Calculated properties

| compound | space group | functional | remark | formation energy [eV per atom] |
|---|---|---|---|---|
| CsRbCaBrI3 | Imm2 | PET-MAD-S 1.6 (machine-learned potential) | - | -2.04 |
| Zn₅HgMg₂Se₈ | P3m1, trigonal | r2SCAN+rVV10 | - | -0.88 |
| Ga₂CdNb | P4/mmm, tetragonal | MS2 | doubtful: it includes the strain energy of another functional's geometry | -0.15 |
| ScSbSeTe2 | C2/m | rVV10 | - | -0.79 |